DFT results

hybrid DFT (HSE06) run on H interstitial in amorphous In-Ga-O (In:Ga = 1:5), 180-atom sample no. 1 (remark: a learned potential made the glass; not checked against measurements; the RPA puts such levels lower in energy) finished: transition level below conduction band (+1/-1, between each charge's most stable site, counting only the hydride at -1) = -0.49 eV, transition level below conduction band (+1/-1, between each charge's most stable site) = -0.41 eV
HSE06 on r2SCAN+rVV10 geometries run on Pca2₁ HfO₂ with 12.5% Y on cation sites and 6.25% F on anion sites, stress-free, one quasi-random Hf28Y4O60F4 cell, lowest unconstrained path found for polarization reversal in 32 formula units finished: calculated band gap (at the transition state) = 6.02 eV
HSE06-D3(BJ)//r2SCAN+rVV10 run on single-silanol-terminated (101) surface of α-cristobalite SiO₂ with a hydroxyl density of 4.9 nm⁻², etch step (*NH)(*O)2SiF + HF(g) + NH3(g) → (*NH)(*O)SiF2 + *OH + NH3(g) (HF breaking the Si-O back bond, with NH3 as the proton's relay; NH in place of one of the site's O neighbours), 1.63 nm² cell (remark: not checked against measurements; a better way to the gas may need less) finished: desorption energy of the gaseous product = 0.55 eV
rev-vdW-DF2 run on star-C4 adsorbed on Si-terminated NbSi2(10-12), star-C4: three bare carbon atoms around a fourth finished: net Bader charge on the adsorbate = -4.49 e, work function change on adsorption (one adsorbate per 1.53 nm²) = -0.01 eV, highest harmonic wavenumber of the adsorbate = 1225 cm-1
ωB97M-V//ωB97X-D3(BJ) run on reaction TeHBr(g) → TeH(g) + Br(g) (remark: not checked against measurements) finished: bond dissociation energy at 0 K = 1.93 eV
LAK on r2SCAN geometries run on amorphous In-Ga-Zn oxide (In:Ga:Zn = 1:1:2), O atom (bonded to 1 Ga and 3 Zn; 3.42 Å from the defect) at interstitial H (charge -1; as a hydroxyl; nearest metals Zn at 2.3 Å, Zn at 2.4 Å, In at 2.5 Å, Zn at 2.8 Å and Zn at 3.1 Å) (remark: such values missed their lab check; a learned potential made the glass; metals trap two of the electrons, and in HSE06 such forms are almost never as stable as charge +1) finished: quadrupole coupling C_Q of ¹⁷O = 2.12 MHz
r2SCAN+rVV10 run on monoclinic P21/c Hf₀.₅Zr₀.₅O₂ doped with 6.25% Ce on the cation sites, clamped to the polar phase's (001) plane at +2% biaxial strain, in its own lowest orientation, one quasi-random Hf15Zr15Ce2O64 cell (remark: not checked against measurements) finished: shortest edge of the pseudocubic cell = 5.162 Å, middle edge of the pseudocubic cell = 5.168 Å, longest edge of the pseudocubic cell = 5.376 Å
DFT (LDA) run on tetragonal (P42/nmc) ZrO2 with S on 3.12% of the anion sites, stress-free, Zr32O62S2 cell (remark: not checked against measurements; the tetragonal cell is distorted, and is tetragonal only on average) finished: mean optical permittivity = 5.76